Computed values

[HSE06] Sr₄GaBi (space group C2/c), (001)-oriented surface, 12.3 Å thick film: calculated E_g^dir = 0.280 eV
[SCAN+rVV10] AgZnPO4 (space group I-4), (100) surface, 12.8 Å film: calculated E_g^dir = 2.369 eV
[HSE06] Pb3Sn2SSe4 (space group I4/mmm), (100) surface, 4.2 Å film: calculated E_g^dir = 2.055 eV
[PBEsol] wurtzite indium bismuthide, (11-20)-oriented surface, 4.7 Å thick film: calculated E_g^dir = 1.149 eV
[r²SCAN] Zn3S2Se (space group P31m), (10-10) surface, 5.8 Å film: calculated E_g^dir = 3.129 eV
[HSE06] Mg5CdS6, (010) film, about 11 Å thick ({110} on the underlying cubic axes): calculated E_g^dir = 2.441 eV
[HSEsol] K₃F₂Br (space group Immm), (100)-oriented surface, 4.3 Å thick film: calculated E_g^dir = 5.251 eV
[HISS] Cd₃HgO₄ (space group Pmn2₁): calculated E_g^dir = 1.315 eV